adsorbate-free Mo(110), surface Mo atom (bonded to 10 Mo, and to C of the adsorbate; level with the adsorbate-free surface's top heavy atom; one of 4 alike) beside intact adsorbed Ru(EtCp)2, at a coverage of 0.89/nm² by r2SCAN+rVV10 (remark: partly dissociated, with a bond stretched by over 18%) → shortest bond length Mo-Mo 2.68 Å, longest bond length Mo-Mo 3.15 Å, bond length Mo-C (to the adsorbate) 2.38 Å